Computed values

| Formula | Symmetry | System | Functional | Magnetic moment [μ_B/atom] |
|---|---|---|---|---|
| Cu2MnHfF8 | I-4 | - | r2SCAN meta-GGA | 0.42 |
| MnIn2TiO6 | P-6m2, no. 187 | - | DFT (PBEsol) | 0.36 |
| HfVSe4 | Pc, no. 7 | (001) plane strained biaxially by +0.75% | DFT-LDA | 0.17 |
| FeCo7 | P4/mmm | - | DFT (PBE) | 1.76 |
| Co2NiAl | Pmmm, no. 47 | - | DFT-LDA | 0.60 |
| Sr2TiFeO6 | Fm-3m, no. 225 | in the Sr2HfFeO6 lattice | DFT-LDA | 0.35 |
| Fe2Pt3Ni3 | P-4m2, no. 115 | - | LDA (VWN) | 1.13 |
| TiTa3Co8 | P-4m2, no. 115 | - | DFT (PBEsol) | 0.19 |
| VRhAl | P-62m | - | DFT (PBE) | 0.00 |
| VWNbO6 | Cm, no. 8 | - | revPBE | 0.25 |
| Cs2MoZnF6 | Fm-3m | - | HSE06 hybrid DFT | 0.20 |
| Co2Ge | Pnma, no. 62 | - | DFT (PBEsol) | 0.43 |